Compound & Symmetry & Functional & Remark & Result \\
\hline
CsHf$_4$Ti$_2$Si$_{10}$Te$_2$ & Pmm2 & r2SCAN+rVV10 & with spin-orbit coupling & decomposition energy (negative if stable) 41 meV atom⁻¹ \\
Ni$_9$Al$_6$Si$_{10}$ & Imm2 & r2SCAN & - & decomposition energy (negative if stable) 19 meV atom⁻¹; DOS at E$_F$ 0.19 per eV per atom \\
ClF2Sc & Cmcm, No. 63 & HSE06+D3 & - & decomposition energy (negative if stable) 38 meV atom⁻¹ \\
Ca$_4$VO$_5$ & I4/m & r2SCAN+U & - & decomposition energy (negative if stable) 35 meV atom⁻¹ \\